According to r2SCAN, the P_Te-As_Te complex in zinc-blende cadmium telluride (defect charge of +2) (remark: such values missed their lab check, which had only other elements) has an initial-state Te 3d core-level binding energy shift relative to the pristine crystal for an atom 4.2 Å from the defect center of 0.13 eV, an initial-state Te 3d core-level binding energy shift relative to the pristine crystal for an atom 4.4 Å from the defect center of 0.52 eV, an initial-state Cd 3d core-level binding energy shift relative to the pristine crystal for an atom 4.8 Å from the defect center of 0.31 eV, an initial-state Te 3d core-level binding energy shift relative to the pristine crystal for an atom 5.0 Å from the defect center of 0.45 eV, an initial-state Te 3d core-level binding energy shift relative to the pristine crystal for an atom 5.3 Å from the defect center of 0.52 eV and an initial-state Te 3d core-level binding-energy shift relative to the perfect crystal (single atom 5.7 Å from the defect center, lower value of the 2 inequivalent sites at that distance) of 0.33 eV.